DFT results

* slab of Si0.5Ge0.5(100) with OH and H bonded to the Si and Ge atoms of each dimer, respectively, on alternating sides of the row, etch step (*Ge)(*GeH)(*Si)Si(OH) + HCl(g) → (*Ge)(*GeH)(*Si)SiCl + H2O(g) (HCl replacing OH), Si site with initial bond lengths Si–O 1.66 Å, Si–Si 2.36 Å, Si–Ge 2.40 and 2.47 Å, cleavage of the 1.66 Å bond, 1.22 nm² surface cell: HSE06-D3(BJ)//r²SCAN+rVV10 with a CCSD(T) cluster correction (remark: r2SCAN+rVV10 missed its lab check on barriers; one random arrangement of the alloy) activation energy Ea with respect to the adsorbed reactant state 0.95 eV, energy of the transition state with respect to the infinitely separated reactants 0.54 eV, reverse barrier from the adsorbed products 1.14 eV
* mono-H-terminated Si(100)-(2×1) (one H bonded to each dimer atom), etch step (*Si)2(*SiH)SiH + HF(g) + H2O(g) → (*Si)2SiHF + *SiH2 + H2O(g) (HF breaking the Si-Si dimer bond, with H2O as the proton's relay), 1.18 nm² supercell: HSE06-D3(BJ)//r²SCAN+rVV10 (remark: r2SCAN+rVV10 missed its lab check on barriers) energy barrier from the adsorbed state 1.27 eV, ETS − E_separated reactants 0.64 eV, reverse barrier from the adsorbed products 1.94 eV